Q: What does r2SCAN meta-GGA give for KAsO3 (space group Pbcn)?
A: The arsenic electric field gradient (Vzz) is -19.9 ×10²¹ V/m², the As quadrupolar asymmetry parameter ηQ is 0.51, the magnitude of CQ(As) is 149 MHz and the highest pure quadrupole resonance frequency of arsenic is 77.9 MHz.

Q: What does r2SCAN+U give for CsCo2F6 (space group I41/amd)?
A: The cesium electric field gradient (Vzz) is -1.09 ×10²¹ V/m², the Cs quadrupolar asymmetry parameter ηQ is 0.00, the magnitude of CQ(Cs) is 0.090 MHz, the highest pure quadrupole resonance frequency of cesium is 0.019 MHz, the cobalt electric field gradient (Vzz) is -11.5 ×10²¹ V/m² and the Co quadrupolar asymmetry parameter ηQ is 0.62.

Q: What does r2SCAN meta-GGA give for CuSnP (space group P-6m2)?
A: The phosphorus electric field gradient (Vzz) is 3.30 ×10²¹ V/m² and the P quadrupolar asymmetry parameter ηQ is 0.00.

Task: estimate the r2SCAN meta-GGA result for La12Rh6In (space group Im-3).
Answer: lanthanum electric field gradient (Vzz) -8.02 ×10²¹ V/m², La quadrupolar asymmetry parameter ηQ 0.39, magnitude of CQ(La) 40.0 MHz, highest pure quadrupole resonance frequency of lanthanum 8.43 MHz, rhodium electric field gradient (Vzz) 12.2 ×10²¹ V/m² and Rh quadrupolar asymmetry parameter ηQ 0.67

Q: What does r2SCAN meta-GGA give for TlAgPbF6 (space group P42nm)?
A: The thallium electric field gradient (Vzz) is 8.55 ×10²¹ V/m², the Tl quadrupolar asymmetry parameter ηQ is 0.97, the silver electric field gradient (Vzz) is 3.94 ×10²¹ V/m², the Ag quadrupolar asymmetry parameter ηQ is 0.43, the lead electric field gradient (Vzz) is 10.4 ×10²¹ V/m² and the Pb quadrupolar asymmetry parameter ηQ is 0.19.

Task: estimate the r2SCAN meta-GGA result for VMnRu (space group I4mm).
Answer: vanadium electric field gradient (Vzz) 1.52 ×10²¹ V/m², V quadrupolar asymmetry parameter ηQ 0.00, magnitude of CQ(V) 1.91 MHz, highest pure quadrupole resonance frequency of vanadium 0.408 MHz, manganese electric field gradient (Vzz) -1.44 ×10²¹ V/m² and Mn quadrupolar asymmetry parameter ηQ 0.00

Task: estimate the r2SCAN+rVV10 result for C11H9CuIN3O (space group P-1).
Answer: copper electric field gradient (Vzz) -5.75 ×10²¹ V/m², Cu quadrupolar asymmetry parameter ηQ 0.94, magnitude of CQ(Cu) 30.6 MHz, highest pure quadrupole resonance frequency of copper 17.4 MHz, oxygen electric field gradient (Vzz) 19.4 ×10²¹ V/m² and O quadrupolar asymmetry parameter ηQ 0.72

Q: What does r2SCAN meta-GGA give for BaPdAsO6 (space group P312)?
A: The barium electric field gradient (Vzz) is -18.5 ×10²¹ V/m², the Ba quadrupolar asymmetry parameter ηQ is 0.00, the magnitude of CQ(Ba) is 106 MHz, the highest pure quadrupole resonance frequency of barium is 52.9 MHz, the arsenic electric field gradient (Vzz) is 1.67 ×10²¹ V/m² and the As quadrupolar asymmetry parameter ηQ is 0.00.

Task: estimate the r2SCAN meta-GGA result for SrAg2VS4 (space group I222).
Answer: silver electric field gradient (Vzz) 10.7 ×10²¹ V/m², Ag quadrupolar asymmetry parameter ηQ 0.89, strontium electric field gradient (Vzz) -2.87 ×10²¹ V/m², Sr quadrupolar asymmetry parameter ηQ 0.29, magnitude of CQ(Sr) 21.1 MHz and highest pure quadrupole resonance frequency of strontium 3.50 MHz

Task: estimate the r2SCAN meta-GGA result for Pd6PtAg (space group P4/mmm).
Answer: silver electric field gradient (Vzz) 1.14 ×10²¹ V/m² and Ag quadrupolar asymmetry parameter ηQ 0.00

Task: estimate the r2SCAN meta-GGA result for RbPaWO6 (space group Imma).
Answer: tungsten electric field gradient (Vzz) 10.3 ×10²¹ V/m² and W quadrupolar asymmetry parameter ηQ 0.08

Q: What does r2SCAN meta-GGA give for BaZnIn2Sn (space group I4mm)?
A: The tin electric field gradient (Vzz) is -2.01 ×10²¹ V/m² and the Sn quadrupolar asymmetry parameter ηQ is 0.00.

Q: What does r2SCAN+rVV10 give for PbCdOF2 (space group Cmcm)?
A: The lead electric field gradient (Vzz) is 31.5 ×10²¹ V/m², the Pb quadrupolar asymmetry parameter ηQ is 0.40, the cadmium electric field gradient (Vzz) is -18.1 ×10²¹ V/m², the Cd quadrupolar asymmetry parameter ηQ is 0.44, the oxygen electric field gradient (Vzz) is 1.72 ×10²¹ V/m² and the O quadrupolar asymmetry parameter ηQ is 0.60.

Q: What does r2SCAN+rVV10 give for C20H22Cl2CuN2O2 (space group P-1)?
A: The chlorine electric field gradient (Vzz) is 34.1 ×10²¹ V/m², the Cl quadrupolar asymmetry parameter ηQ is 0.08, the magnitude of CQ(Cl) is 67.4 MHz and the highest pure quadrupole resonance frequency of chlorine is 33.7 MHz.

Task: estimate the r2SCAN meta-GGA result for CaYAu2 (space group Amm2).
Answer: calcium electric field gradient (Vzz) 0.94 ×10²¹ V/m², Ca quadrupolar asymmetry parameter ηQ 0.45, magnitude of CQ(Ca) 0.931 MHz, highest pure quadrupole resonance frequency of calcium 0.195 MHz, yttrium electric field gradient (Vzz) 1.08 ×10²¹ V/m² and Y quadrupolar asymmetry parameter ηQ 0.76

Task: estimate the r2SCAN meta-GGA result for Sc2HfP3 (space group C2/m).
Answer: hafnium electric field gradient (Vzz) -1.13 ×10²¹ V/m², Hf quadrupolar asymmetry parameter ηQ 0.02, magnitude of CQ(Hf) 91.9 MHz and highest pure quadrupole resonance frequency of hafnium 19.7 MHz